Formula & Space group & System & Theory & Result & experiment \\
\hline
scandium hafnium silicide (ScHfSi) & P6$_3$/mmc, no. 194 & (11$\bar{2}$0) facet, 4.7 Å thin film & PBEsol & surface energy 1.4 J/m² & - \\
(0001) α-quartz SiO$_2$ surface & - & 5.5 Å thin film & HSE06@PBE & electron affinity 4.2 eV & SiO2 (phase not stated): electron affinity = 0.9 eV \\
Nb2CAl MAX phase & P63/mmc & neutral Nb vacancy, 32-atom cell & PBEsol & density of states within about 0.4 eV of the Fermi level 0.393 states/eV per atom & - \\
Al$_2$GaInP$_4$ & R3m, No. 160 & - & PBE & elastic constant C44 37.23 GPa & - \\